{"formula": "AlNi2Sb (110)", "sg": "Pmm2, #25", "case": "9.6 Å film", "xc": "PET-OMat-S (machine-learned potential)", "surface energy per unit area [J m⁻²]": 0.6}
{"formula": "fluorite-type SrCl2", "sg": "Fm-3m", "case": "(111) surface, 8.0 Å film", "xc": "GGA-PBEsol", "surface energy per unit area [J m⁻²]": 0.2}
{"formula": "zinc-blende CdTe", "sg": "F-43m", "case": "(110) surface, 7.0 Å film", "xc": "LDA", "surface energy per unit area [J m⁻²]": 0.4}
{"formula": "InP (110)", "case": "10.5 Å film", "lab value": "surface energy 0.86 J/m² ((110) face, fracture surface energy)", "xc": "GGA-PBE", "surface energy per unit area [J m⁻²]": 0.6}
{"formula": "ordered PdGe0.5Si0.5 (100)", "sg": "Pmn2_1, #31", "case": "5.2 Å film", "xc": "LDA", "remark": "doubtful: it includes the strain energy of another functional's geometry", "surface energy per unit area [J m⁻²]": 1.5}
{"formula": "FeSb2 (001)", "sg": "Pnnm, #58", "case": "4.7 Å film", "xc": "MACE-MPA-0 (machine-learned potential)", "surface energy per unit area [J m⁻²]": 0.9}
{"formula": "B2 TiRu", "sg": "Pm-3m", "case": "(110) surface, 6.5 Å film", "xc": "MACE-MPA-0 (machine-learned potential)", "surface energy per unit area [J m⁻²]": 2.4}
{"formula": "D022 Al3Ti (100)", "case": "3.8 Å film", "xc": "RPBE", "remark": "doubtful: it includes the strain energy of another functional's geometry", "surface energy per unit area [J m⁻²]": 1.6}
{"formula": "Na4S4Sn (001)", "sg": "P-42_1c, #114", "case": "10.4 Å film", "xc": "GGA-PBEsol", "surface energy per unit area [J m⁻²]": 0.4}
{"formula": "CsCl-type AlRh (110)", "case": "17.0 Å film", "xc": "r²SCAN", "surface energy per unit area [J m⁻²]": 2.0}
{"formula": "delafossite CoO2Pd (11-20)", "case": "8.4 Å film", "xc": "GGA-PBE", "remark": "doubtful: it includes the strain energy of another functional's geometry", "surface energy per unit area [J m⁻²]": 1.5}
{"formula": "S2Sn (110)", "sg": "I-42d, #122", "case": "6.5 Å film", "xc": "GGA-PBE", "surface energy per unit area [J m⁻²]": 0.5}
{"formula": "alpha-quartz GeO2 (0001)", "sg": "P3_221, #154", "case": "7.7 Å film", "xc": "SevenNet-0 (machine-learned potential)", "surface energy per unit area [J m⁻²]": 0.8}
{"formula": "D1a Ni4W (110)", "case": "4.0 Å film", "xc": "SevenNet-0 (machine-learned potential)", "surface energy per unit area [J m⁻²]": 2.3}
{"formula": "wurtzite ZnS", "sg": "P63mc", "case": "(11-20) surface, 9.5 Å film", "xc": "LDA", "remark": "doubtful: it includes the strain energy of another functional's geometry", "surface energy per unit area [J m⁻²]": 0.6}
{"formula": "ordered Sn0.5Si0.5O2 (110)", "sg": "C222_1, #20", "case": "10.2 Å film", "xc": "GGA-PBEsol", "surface energy per unit area [J m⁻²]": 0.4}
{"formula": "NbW6", "sg": "C2/m", "case": "(110) surface, 13.2 Å film", "xc": "PET-OMat-S (machine-learned potential)", "surface energy per unit area [J m⁻²]": 3.3}
{"formula": "LiO3Ta (010)", "sg": "Cmcm, #63", "case": "15.0 Å film", "xc": "GGA-PBEsol", "surface energy per unit area [J m⁻²]": 3.2}
{"formula": "Ba2Te3 (110)", "sg": "I4_1md, #109", "case": "7.0 Å film", "xc": "GGA-PBE", "surface energy per unit area [J m⁻²]": 0.3}
{"formula": "LaNaO2 (110)", "sg": "I4_1/amd, #141", "case": "8.5 Å film", "xc": "PBE+rVV10L", "remark": "doubtful: it includes the strain energy of another functional's geometry", "surface energy per unit area [J m⁻²]": 1.3}
{"formula": "Ga4P2AsSb", "sg": "Cm", "case": "(010) surface, 10.0 Å film", "xc": "GGA-PBEsol", "surface energy per unit area [J m⁻²]": 0.7}
{"formula": "NbW2 (010)", "sg": "Cmmm, #65", "case": "4.5 Å film", "xc": "GGA-PBE", "surface energy per unit area [J m⁻²]": 2.8}
{"formula": "Fe3Mn (010)", "sg": "Cmmm, #65", "case": "4.0 Å film", "xc": "PET-OMat-S (machine-learned potential)", "surface energy per unit area [J m⁻²]": 2.5}
{"formula": "ordered Mg0.5Zn0.5O (11-20)", "sg": "R-3m, #166", "case": "4.5 Å film", "xc": "GGA-PBEsol", "surface energy per unit area [J m⁻²]": 2.0}